Simulation summary

Crystal	Space group	Functional	Result
CuAu-ordered Ga₂AsP	-	r²SCAN	energy separation between the two highest valence bands 0.00 eV
uranium oxyselenide	P4/nmm, #129	r²SCAN	magnitude of the U spin magnetic moment with spin-orbit coupling 1.62 Bohr magnetons; total spin magnetic moment with spin-orbit coupling 1.88 μB per formula unit